Simulation summary

Within r²SCAN+U, VP₂O₇ (space group P2₁, #4) is found to have a bulk modulus K of 71 GPa. AgCu₂AsTe₄ (space group I4̄2m, #121) was studied in r2SCAN, where its bulk modulus K equals 52 GPa. Ba3Fe2O5 (space group Immm) was studied in r²SCAN+U, where its bulk modulus K equals 95 GPa. Sn₃MoO₆ (space group C2/c, #15) was studied in r²SCAN+rVV10, where its bulk modulus K equals 32 GPa.